the gas-phase protolysis WHF5 + H2 → WH2F4 + HF / PBE0-D3(BJ)//ωB97X-D3(BJ) (remark: the same calculation in ωB97M-V missed its lab check on activation energies) / enthalpy of the singlet transition state relative to the separated reactants at 298 K 95.8 kJ/mol
gas-phase oxidative addition Ru(chd)(CO)2 + H2S → RuH(chd)(SH)(CO)2, chd: 1,3-cyclohexadiene / PBE0-D3(BJ)//ωB97X-D3(BJ) (remark: the same calculation in ωB97M-V missed its lab check on activation energies) / enthalpy of the singlet transition state relative to the separated reactants at 298 K -34.3 kJ/mol
gas-phase formation of RuH2Cl2 and SiH3Cl from RuHCl3 and SiH4 via ligand exchange / PW6B95-D3(BJ)//ωB97X-D3(BJ) (remark: not checked against measurements; a ground state's spin is unsure; spin-contaminated) / enthalpy of the singlet transition state relative to the separated reactants at 298 K 4.1 kJ/mol
gas-phase abstraction ScCp2Cl + SiCl3 → ScCp2 + SiCl4 / PW6B95-D3(BJ)//ωB97X-D3(BJ) (remark: the same calculation in ωB97M-V missed its lab check on activation energies; the saddle lies below the separated products) / 298 K activation enthalpy for the doublet channel measured from the separated-reactant asymptote -63.5 kJ/mol